First-principles data

α-cristobalite SiO2(101) with 4.9 single silanols per nm², etch step (*O)3SiF + HF(g) + NH3(g) → (*O)2SiF2 + *OH + NH3(g) (HF breaking the Si-O back bond, with NH3 as the proton's relay), 1.63 nm² cell by RPBE//r2SCAN+rVV10 (remark: not checked against measurements; a proton is already shared or passed in the adsorbed state) -> total adsorption energy of both molecules before reaction, negative if bound -1.01 eV
β-Si3N4(0001) slab covered with 6.0 Cl/nm² and 6.0 NH/nm², etch step (*N)2(*NH)SiCl + HF(g) + H2O(g) → (*N)2(*NH)SiF + HCl(g) + H2O(g) (HF replacing Cl, with H2O as the proton's relay), A_cell = 1.50 nm² by r2SCAN+rVV10 (remark: not checked against measurements) -> total adsorption energy of the two co-adsorbed reactants (negative for exothermic adsorption) -0.81 eV, energy of the separated products relative to the separated reactants -0.63 eV, E(adsorbed products) − E(separated reactants) -1.34 eV, desorption energy E_des of both gas-phase products 0.71 eV